First-principles data

Within GGA-PBEsol, CsMg4SbBi2 (space group P4/mmm, no. 123) is found to have a bulk modulus B of 23 GPa.
BaCd2C3N6 (space group C2/m) was studied in PET-MAD-S 1.6 (machine-learned potential), where its bulk modulus B equals 75 GPa.
CsRb3Te2 (space group P-4m2) was studied in GGA-PBEsol, where its bulk modulus B equals 12 GPa.
InAlTe2 (space group Cm) was studied in rVV10, where its bulk modulus B equals 21 GPa.
MgSnCl6 (space group R-3) was studied in GGA-PBEsol, where its bulk modulus B equals 26 GPa.
TiZrSnC (space group P6_3mc, no. 186) was studied in GGA-PBEsol, where its bulk modulus B equals 142 GPa.
Zn6SeTe5 (space group P-4m2, no. 115) was studied in GGA-PBEsol, where its bulk modulus B equals 52 GPa.
TiNb3B4 (space group Pmm2, no. 25) was studied in HSE, where its bulk modulus B equals 272 GPa.
Nb6BiSb (space group Pm-3, no. 200) was studied in PET-OMAD-S (machine-learned potential), where its bulk modulus B equals 163 GPa.
Cd2SiTe4 (space group I-42m, no. 121) was studied in GGA-PBEsol, where its bulk modulus B equals 25 GPa.
LiCaZn4Ga2Al2 (space group C222, no. 21) was studied in MACE-MPA-0 (machine-learned potential), where its bulk modulus B equals 54 GPa.
Bi2Sb2S3Te3 (space group R-3m, no. 166) was studied in PET-MAD-S 1.6+D3(BJ) (machine-learned potential), where its bulk modulus B equals 35 GPa.
AlB4N4P (space group R3m, no. 160) was studied in GGA-PBEsol, where its bulk modulus B equals 255 GPa.
Within rVV10, ZrTiSe4Br4 (space group C2, no. 5) is found to have a bulk modulus B of 26 GPa.
NaIrS2 (space group P-3m1, no. 164) was studied in GGA-PBEsol, where its bulk modulus B equals 79 GPa.
Ta2WB6 (space group R-3m) was studied in PET-OMat-S (machine-learned potential), where its bulk modulus B equals 292 GPa.
Within GGA-PBEsol, TaHfSi (space group Fmmm, no. 69) is found to have a bulk modulus B of 185 GPa.
AuCuF6 (space group R-3, no. 148) was studied in PET-MAD-S 1.6 (machine-learned potential), where its bulk modulus B equals 26 GPa.
Ge4SSeTe2 (space group R3m, no. 160) was studied in PET-OMat-S (machine-learned potential), where its bulk modulus B equals 33 GPa.
Be2MgCdSe4 (space group I-4, no. 82) was studied in HISS, where its bulk modulus B equals 66 GPa.
Within GGA-PBEsol, NbCo3Si4 (space group R3, no. 146) is found to have a bulk modulus B of 193 GPa.
KTlPdCl3Br (space group Pm) was studied in GGA-PBEsol, where its bulk modulus B equals 15 GPa.
Within PET-MAD-S 1.6 (machine-learned potential), Mo4Pt (space group R-3m) is found to have a bulk modulus B of 219 GPa.
V5Ni (space group Cmmm, no. 65) was studied in HSE, where its bulk modulus B equals 210 GPa.